DFT results

In3P2As [P-4m2] was studied in GFN1-xTB (tight binding), where its lowest optical phonon at the zone centre (negative if imaginary) equals 29.86 cm⁻¹.
tungstenite (tungsten(IV) sulfide) [P63/mmc] (strained +3.38% in shear between [11-20] and [0001]) was studied in rev-vdW-DF2, where its lowest optical phonon at the zone centre (negative if imaginary) equals 21.20 cm⁻¹.